Computed values

PBEsol ΔSCF on r²SCAN geometries predicts that Ga on Al's site next to Ga on Al's site in wurtzite AlN [P63mc] (charge 0, atom: N with 2 Al at 1.87 Å and 2 Ga at 1.94 to 1.95 Å, 1.9 Å from the defect) (remark: such values missed their lab check) has a change in nitrogen 1s binding energy from its perfect-crystal value of 0.14 eV.
PBEsol ΔSCF on r²SCAN+rVV10 geometries predicts that an N atom (in C8H24N4Ta; bonded to 2 C and Ta; one of 3 alike) of reacted Ta(NMe2)5 (split into C8H24N4Ta (on Mo and O) and C2H6N (on Mo)) on p(2×1)-O/Mo(110) (0.5 ML, threefold hollow) (coverage = 0.89/nm2) (remark: not checked against measurements; other products may be lower; the hole is probably overscreened in this small cell) has a core-level N 1s binding-energy shift (relative to N bonded to 2 C and Ta in gaseous Ta(NMe2)5, a mean over 5 such atoms, after adding the adsorbate-free surface's work function) of 0.68 eV.